First-principles data

Task: estimate the SCAN result for MoW2TaAs4 (space group Pmm2, #25) (constrained to the TaW2MoP4 lattice).
Answer: electronic density of states near the Fermi level (within about 0.2 eV) 0.420 states/eV per atom

Task: estimate the MS0 result for Hg2La3 (space group I4/mmm, #139).
Answer: electronic density of states near the Fermi level (within about 0.2 eV) 1.206 states/eV per atom